Computed values

V4Ru5Ir [C2/m]
functional: r²SCAN
shear modulus: 126 GPa
Young's modulus: 330 GPa
Poisson ratio: 0.31
density: 11.1 g/cm³
hydrostatic bulk modulus: 284 GPa
universal anisotropy index: 0.25

Ca2Au3Zn6 [P-62m]
functional: r²SCAN
shear modulus: 19.5 GPa
Young's modulus: 53.4 GPa
Poisson ratio: 0.37
density: 8.34 g/cm³
hydrostatic bulk modulus: 69.2 GPa
universal anisotropy index: 0.13